Computed values

Formula  Space group  System  Theory  Remark  κL at 200 K [W/(m·K)]  κL at 400 K [W/(m·K)]  κL at 600 K [W/(m·K)]
rutile SnO2  -  cobalt-on-tin substitution, neutral, 1 unpaired electron, 1e20 defects/cm³, averaged over directions  r2SCAN + T-matrix and Boltzmann transport  this method missed its lab check; leaves out scattering by the defect's spin or reorientation  61.2  29.0  19.0
4H-SiC  P63mc  Cd on Si's site, 4H polytype, hexagonal (h) Si site, charge +1, 3 unpaired electrons, no free-carrier scattering, 1e20 defects/cm³, averaged over directions  PBEsol (partly with r2SCAN force constants) + T-matrix and Boltzmann transport  the same calculation in r2SCAN missed its lab check on dopants that give free carriers; the defect's scattering is probably a little low; leaves out scattering by the defect's spin or reorientation; from a small supercell, whose images affect the defect strongly; sensitive to a small gap between the defect's levels  212  114  81.7